We ran SevenNet-0 (machine-learned potential) on a neutral V_Zn center in orthorhombic Sr2ZnO3 in Immm (30-atom supercell, referenced to the pure elements) and found that its formation energy E_f is 3.27 eV. When the (110) surface of Sc2RuIr in Fm-3m (6.7 Å film) is calculated with PBEsol, the E_surf is 2.28 J/m². When tetragonal CoPt8 in I4/mmm is calculated with HSE06, the N(E) within ~0.2 eV of EF is 0.604 states/eV per atom, the spin polarization near the Fermi level is 1.90 % and the maximum atom-resolved spin moment is 2.501 μB. When a N_S center (site 1 of 6) in monoclinic Hg2Zn5S6Se in Cm (with 16.7% nitrogen) is calculated with r2SCAN+D3(BJ)-ATM (remark: doubtful), the total spin moment per cell is 0.415 μB and the maximum atom-resolved spin moment is 0.124 μB. We ran PBEsol on tetragonal Cs2NiPdC4N4Br2 in I4/mmm and found that its E_form is -0.29 eV per atom. We ran r2SCAN on the (110) surface of VTiSi4 in F222 (8.1 Å film) and found that its WF is 4.14 eV. When orthorhombic Y2IrNi in Amm2 is calculated with PBEsol, the bulk modulus K is 100 GPa. When Mg substituting for Nb in 1T-NbS2 in P-3m1 (25% Mg) is calculated with r2SCAN+D3(BJ), the a is 3.473 Å, the c-axis lattice parameter is 5.733 Å, the avg. dopant–NN distance (6 neighbors) is 2.521 Å and the change in cell volume per atom is 3.653 %.